DFT results

According to DFT (r2SCAN), tetragonal Zr$_{4}$MnZn$_{3}$ [P4/mmm] has a 4d-projected electron count per Zr site in the occupied bands of 3.4, a band center ε_4d − E$_{F}$ of occupied Zr states of -1.85 eV, a 3d-projected electron count per Mn site in the occupied bands of 5.6, a band center ε_3d − E$_{F}$ of occupied Mn states of -2.61 eV, a 3d-projected electron count per Zn site in the occupied bands of 9.9 and a band center ε_3d − E$_{F}$ of occupied Zn states of -7.35 eV.
According to hybrid DFT (HSE06), La4TcCl5 [C2/m] has a max. abs. magnetic moment per Tc atom (within atomic spheres) of 0.33 μ_B.
According to DFT (r2SCAN), tetragonal Mg$_{2}$Sb [P4/nmm] has an electric field gradient V$_{zz}$ at Sb of -0.71 ×10²¹ V/m², a (V$_{xx}$ − V$_{yy}$)/V$_{zz}$ at the Sb site of 0.00, a magnitude of the Sb quadrupole coupling constant of 9.31 MHz and a highest zero-field quadrupole resonance frequency of the Sb nuclei of 2.79 MHz.
According to r²SCAN+rVV10, monoclinic Ag$_{3}$PtBr$_{6}$F$_{2}$ [C2/m] has a minimum Ag–F interatomic distance of 2.09 Å and a minimum Pt–Br interatomic distance of 2.47 Å.
According to DFT (r2SCAN), monoclinic FeCo [P2$_{1}$/m] has a formation energy of -0.16 eV/atom.
According to DFT (r2SCAN), Co2Si3 [P-4c2] has a normalized volume derivative of the magnetic moment, (V/M)(dM/dV) of 6.27 and a modulus of hydrostatic compression of 175 GPa.
According to DFT (r2SCAN), monoclinic Y$_{2}$RhSn [P2$_{1}$/m] has a compression modulus of 76 GPa.
According to r²SCAN+rVV10 shifted to the HSE06 gap, triclinic C$_{8}$H$_{8}$O$_{4}$Zn [P$\bar{1}$] has a photon energy at which the direct absorption coefficient reaches 1 μm⁻¹ of 5.64 eV, a calculated absorption onset energy minus bandgap of 0.00 eV, a photon energy at which the direct absorption coefficient reaches 10 μm⁻¹ of 5.91 eV, an absorption coefficient at 589 nm from direct transitions of 0.00 per μm and a theoretical maximum power conversion efficiency of a 0.5 μm thick solar cell from direct absorption of 0.0 %.
At the hybrid DFT (HSE06) level, monoclinic Na$_{2}$PdH$_{2}$F$_{8}$ [C2/m] shows a calculated band-gap energy of 4.34 eV.
According to r²SCAN+U, orthorhombic Mn$_{3}$O$_{2}$(BO$_{3}$) [Pbam] has a total magnetic moment per atom of 0.00 μB/atom.
At the r²SCAN+rVV10 level, rhombohedral Ba$_{3}$DyInS$_{6}$ [R$\bar{3}$c] shows a formation energy of -2.15 eV/atom.
At the DFT (r2SCAN) level, SrCaGa2Al2 [P-3m1] shows a D(E$_{F}$) of 0.29 per eV per atom.
According to DFT (r2SCAN), tetragonal Y$_{4}$RuIr$_{3}$ [P4/mmm] has a ρλ product along the least favorable axis of 18.8 ×10⁻¹⁶ Ω m².
According to DFT (r2SCAN), tetragonal Y$_{2}$Pt$_{5}$Cu$_{2}$Ga [P4/mbm] has a spectral reflectance R(λ) at 450 nm of 55 %, a spectral reflectance R(λ) at 550 nm of 59 %, a spectral reflectance R(λ) at 633 nm of 60 % and a spectral reflectance R(λ) at 650 nm of 60 %.
According to DFT (r2SCAN), tetragonal Cu$_{5}$ZnGa$_{2}$ [P4/mmm] has an average interband dielectric loss factor ε″ over the 800–2500 nm band of 4.9.
According to DFT (r2SCAN), triclinic V$_{3}$Pd$_{6}$Pt$_{2}$ [P$\bar{1}$] has a ρλ product along the least favorable axis of 23.8 ×10⁻¹⁶ Ω m².
At the DFT (r2SCAN) level, hexagonal Zr$_{3}$Co$_{2}$IrGa$_{3}$ [P$\bar{6}$2m] shows a 4d-projected electron count per Zr site in the occupied bands of 3.1, a band center ε_4d − E$_{F}$ of occupied Zr states of -2.29 eV, a 3d-projected electron count per Co site in the occupied bands of 7.8, a band center ε_3d − E$_{F}$ of occupied Co states of -1.97 eV, a 5d-projected electron count per Ir site in the occupied bands of 8.0 and a band center ε_5d − E$_{F}$ of occupied Ir states of -3.00 eV.
According to r²SCAN+rVV10 shifted to the HSE06 gap, BaTlBi [P3m1] has a real part of the refractive index at 589 nm with the electric field perpendicular to c of 4.07 and an index of refraction along c at a wavelength of 589 nm of 3.80.
At the DFT (r2SCAN) level, monoclinic Li$_{3}$Zn$_{2}$SbO$_{6}$ [C2/m] shows an average QTAIM atomic volume of Li of 3.1 Å3, an average QTAIM atomic volume of Zn of 8.6 Å3, an average QTAIM atomic volume of Sb of 8.7 Å3 and an average QTAIM atomic volume of O of 13.3 Å3.
At the DFT (r2SCAN) level, orthorhombic Y$_{2}$RhPtIn$_{4}$ [Amm2] shows a stiffness matrix element C$_{44}$ of 30.0 GPa, a stiffness matrix element C$_{55}$ of 50.8 GPa and a stiffness matrix element C$_{66}$ of 74.7 GPa.
According to DFT (r2SCAN), rhombohedral Li$_{6}$OsO$_{6}$ [R$\bar{3}$] has a volume per atom of 9.3 Å³/atom.
At the r²SCAN+rVV10 level, monoclinic K$_{2}$LaCeTe$_{4}$ [P2/m] shows a total magnetic moment per atom of 0.00 μB/atom.
According to DFT (r2SCAN), trigonal CsSnSbF$_{6}$ [P3] has a volume per atom of 20.6 Å³/atom.
At the r²SCAN+rVV10 level, rhombohedral Rb$_{3}$AuSe$_{2}$ [R$\bar{3}$c] shows a basal-plane hole effective mass of 9.7 m₀ and a m$_{h}$* along c of 8.6 m₀.